Crystal	Case	Method	Remark	Result
HfO2(001) (monoclinic, clean surface)	surface Hf atom (bonded to 5 O and H, and to C of the adsorbate; 0.8 Å below the adsorbate-free surface's top heavy atom) beside intact adsorbed ZnEt2, at a coverage of 0.95/nm²	r²SCAN ΔSCF on r²SCAN+rVV10 geometries	its lab check passed, but had no case like this; the surface is metastable, as it has a lower form; less sure for a transition metal in a compound	Hf 4f7/2 BE shift from the substrate signal 0.24 eV; ΔBE_initial(Hf 4f7/2) vs. substrate peak 0.19 eV; core-hole screening contribution to the Hf 4f7/2 BE shift relative to the substrate signal 0.05 eV
pristine NiSi(010) in the Pnma setting with b as the smallest lattice parameter	Hf atom (bonded to 4 N) of intact adsorbed Hf(NEtMe)4, at a coverage of 0.44/nm²	RPBE ΔSCF on r²SCAN+rVV10 geometries	not checked against measurements; the thin slab distorts; the surface is metastable, as it has a lower form; less sure for a transition metal in a compound	core-level Hf 4f7/2 binding-energy shift (relative to Hf bonded to 4 N in gaseous Hf(NEtMe)4, after adding the adsorbate-free surface's work function) 0.83 eV